DFT results

Task: estimate the r2SCAN+rVV10 result for the band of the Si-O stretch of O bonded to Hf and Si (mixed with the Hf-O stretch of O bonded to Hf and Si; one mode per cell) at the reacting site after the step O-Hf(NEtMe)(OH)2* + H2O → O-Hf(OH)3* + HNEtMe (earlier: Hf(NEtMe)4 binds at O-H and loses NEtMe as HNEtMe, then H2O replaces the grafted group's NEtMe with OH, releasing HNEtMe (twice)) on hydroxylated (101) face of α-cristobalite SiO$_2$ with 4.9 OH nm⁻² present as single silanols (cell area 1.6 nm²) (remark: the product may have lower forms).
Answer: mean bond length ⟨r⟩ of the stretching bonds 1.608 Å, bond-projected interatomic force constant in Cartesian coordinates 26.6 eV/Å² and proportion of the band due to the named motion 53 %